According to PBEsol, wurtzite cadmium monosulfide in #186 (pressure: 3 GPa) (remark: doubtful) has a coefficient of linear expansion at 300 K averaged over the three principal axes of -0.056 ppm/°C. When CdS (wurtzite, P63mc) at ambient pressure is measured, the linear thermal expansion coefficient is 4 10⁻⁶/K.
At the PET-OMAD-S (machine-learned potential) level, P2Pd2Sr in #69 shows a shear modulus (VRH average) of 53.45 GPa, an E_Hill of 138.5 GPa, an elastic modulus C11 of 174.2 GPa, an elastic modulus C12 of 67.89 GPa, an elastic modulus C13 of 86.57 GPa and an elastic modulus C33 of 191.0 GPa.
According to RPBE, ScGaN2 in P3m1 (-1.5% biaxial strain in the (0001) plane) has a V/N of 13 Å³ per atom.
According to HSE06@PBE, AlBN2 in P3m1 (-0.75% uniaxial strain along [1-100]) has a calculated bandgap of 5.5 eV.
According to PBEsol, B1 magnesium monoxide (+2% biaxial strain in (110), no Poisson relaxation) has an E_strained − E_unstrained of 8.667 meV/atom and a half-trace of the in-plane stress tensor (compression negative) of 7.524 GPa.
At the LDA level, thallium indium sulfide-III (remark: doubtful: it includes the strain energy of another functional's geometry) shows an E_f of -0.6 eV atom⁻¹.
According to PBEsol, ZrTiNb2N4 in I-4m2 has an E_f of -1.5 eV atom⁻¹.
At the PET-OMat-S (machine-learned potential) level, Al3As2P in #119 shows a bulk elastic modulus of 72 GPa.